Computed values

* HfZrO4 [Pc], Cu on Hf's site, polar orthorhombic phase, Hf and Zr in alternate (001) planes, charge -2, spin 1/2, about C1 symmetry, nucleus: O with 1 Cu at 1.99 Å, 1 Hf at 2.08 Å and 1 Zr at 2.09 Å, 1.99 Å from the atom with the most spin, mean of 2 alike: HSE (remark: the sign means little, as η is near 1) quadrupole coupling eQVzz/h of ¹⁷O -2.51 MHz, field-gradient asymmetry η 0.94
* near-interface oxygen vacancy in a-HfO2/a-Al2O3, distance to interface 2 = 5.1 Å, in a-Al2O3, Al coordination number 3, EF − E_VBM(a-HfO2) = 0, μ from the O2 molecule: r²SCAN (remark: one site in one model; not converged with the cell's size; a lower structure may be missing; not checked against measurements) formation energy (charge +2) 1.08 eV
* decomposition of adsorbed Al(acac)(CH3)2 to adsorbed Al(CH3)2 and an adsorbed acetylacetonate ligand on the Al/Sc-terminated (111) surface of Al3Sc, acac: acetylacetonate: RPBE//rev-vdW-DF2 (remark: an earlier saddle may be higher) energy of the transition state relative to the gas-phase reactant 0.93 eV
* transition state of the gas-phase abstraction Rh(EtCp)(chd) + H → Rh(cyclo[C(CH2CH2)CHCHCHCH])(chd) + H2, doublet path; chd: 1,3-cyclohexadiene: ωB97X-D3(BJ) C-H distance (breaking bond) 1.39 Å, C-H Mayer bond order (breaking bond) 0.44, H-H distance (forming bond) 0.93 Å, H-H Mayer bond order (forming bond) 0.55
* H-Si(110) surface with each top Si atom singly terminated, etch step (*Si)(*SiH)2SiH + HF(g) + H2O(g) → (*Si)(*SiH)2SiF + H2(g) + H2O(g) (HF replacing H, with H2O as the proton's relay), 1.25 nm² supercell: rev-vdW-DF2//r2SCAN+rVV10 (remark: r2SCAN+rVV10 missed its lab check on barriers) activation barrier (from the adsorbed state) 1.15 eV, transition-state energy (relative to the separated reactants) 0.50 eV, reverse barrier (from the adsorbed products) 1.76 eV
* gaseous benzaldehyde, O atom (bonded to C), isolated molecular species: r2SCAN ΔSCF on r2SCAN+rVV10 geometries core-level O 1s binding energy (from the vacuum level, calibrated to one measured line) 537.40 eV, core-level O 1s binding-energy shift (relative to O bonded to 2 H in gaseous H2O) -2.50 eV, initial-state part of the O 1s shift (relative to O bonded to 2 H in gaseous H2O) -0.19 eV, final-state (screening) part of the O 1s shift (relative to O bonded to 2 H in gaseous H2O) -2.31 eV
* amorphous indium gallium oxide with an atomic In:Ga ratio of 1:1, metal atom (of those within 4 Å) whose 1s level changes most at interstitial H (charge +1): LAK on r2SCAN geometries (remark: such values missed their lab check, which had only other elements; a learned potential made the glass; some sites include a lasting rearrangement of the glass) size of the quadrupole coupling C_Q of ¹¹⁵In (mean over 10 sites where that is In) 255 MHz, size of the quadrupole coupling C_Q of ¹¹⁵In (lowest of 10 sites where that is In) 153 MHz, size of the quadrupole coupling C_Q of ¹¹⁵In (highest of 10 sites where that is In) 338 MHz, scatter (1σ) of the size of the quadrupole coupling C_Q of ¹¹⁵In (over 10 sites where that is In) 57 MHz
* Mo (110), bare, inhibitor layer of C6H6 (bound by C6H6 → C6H5* + ½ H2), surface cell area 1.54 nm², 0.7 molecules nm⁻²: r2SCAN+rVV10 work function 4.34 eV
* ruthenium monosilicide (RuSi) [Pm-3m], chemical (antisite) disorder, long-range order parameter S = 0.51, with 1 fully ordered and 0 fully disordered: GGA-PBEsol (remark: the lattice partly rebuilt itself on relaxing; a cell changed shape, which a film might not allow) typical distance from Ru to the nearest Ru 2.75 Å, typical distance from Ru to the nearest Si 2.36 Å, typical distance from Si to the nearest Si 2.54 Å
* α-quartz SiO2 [P3221], F on O's site next to interstitial H, charge 0, atom: O with 2 Si at 1.59 to 1.60 Å, 2.4 Å from the defect: r2SCAN ΔSCF (remark: such values missed their lab check) core-level O 1s binding-energy shift (relative to the perfect crystal) -0.23 eV, initial-state part of the O 1s shift (relative to the perfect crystal) -0.24 eV, final-state (screening) part of the O 1s shift (relative to the perfect crystal) 0.01 eV
* Ir in place of one Ti atom 1.8 Å below the Si-terminated C54-TiSi2(111) surface, axes a < b < c: RPBE on rescaled rev-vdW-DF2 geometries (remark: the same calculation in rev-vdW-DF2 missed its lab check on pure metals; the clean surface is partly reconstructed) substitution energy (Ir taken from solid Ir, Ti returned to solid Ti) 0.75 eV, segregation energy (from the like site 4.7 Å deep, negative if this site is favored) -0.14 eV
* W (110), bare, reaction TaCl5 → TaCl4* + Cl* at a full inhibitor layer of aniline (bound by aniline → C6H6N* + ½ H2; 2.0 per nm²), less one molecule per cell,, cell footprint 1.48 nm², gas pressure set to 10 Pa: transition-state theory on rev-vdW-DF2//r2SCAN+rVV10 (remark: not checked against measurements; the inhibitors move aside, over an unknown barrier; the product can fall back, so it assumes a further step that takes 1 s; with estimated vibrations) log10 of the net rate per site in s⁻¹, ignoring competing reactions (250 °C) -0.2, log10 of the net rate per site in s⁻¹, ignoring competing reactions (400 °C) -0.1, log10 of the net rate per site in s⁻¹, ignoring competing reactions (550 °C) -0.1